{"formula": "rhombohedral ordered Ga0.5Al0.5P0.5As0.5", "sg": "#160", "xc": "GW (G0W0 from PBEsol)", "calculated Eg [eV]": 2.05}
{"formula": "tetragonal thallium gallium antimonide (TlGa2Sb3)", "sg": "#119", "xc": "PET-OMat-S (machine-learned potential)", "remark": "without LO-TO splitting", "highest Γ-point phonon frequency [1/cm]": 196}